amorphous In-Zn-O with In:Zn = 1:2, Zn atom (bonded to 4 O; 3.83 Å from the defect) at interstitial H (charge -1; as a hydroxyl; nearest metals Zn at 2.5 Å, Zn at 2.6 Å, Zn at 2.7 Å, Zn at 2.8 Å and Zn at 2.9 Å)
functional: r²SCAN
remark: such values missed their lab check; a learned potential made the glass; it may ionize in a larger cell; metals trap two of the electrons, and in HSE06 such forms are almost never as stable as charge +1; includes a lasting rearrangement of the glass
⁶⁷Zn quadrupole coupling constant (C_Q): 15.9 MHz
quadrupolar asymmetry parameter η_Q: 0.49